{"formula": "Cd2 La3", "sg": "I4/mmm, #139", "xc": "AM05", "formation enthalpy [eV per atom]": -0.24}
{"formula": "In2 Sb4 Sn1 Zn1", "sg": "I-42m, #121", "xc": "PBEsol+D3(BJ)", "formation enthalpy [eV per atom]": 0.03}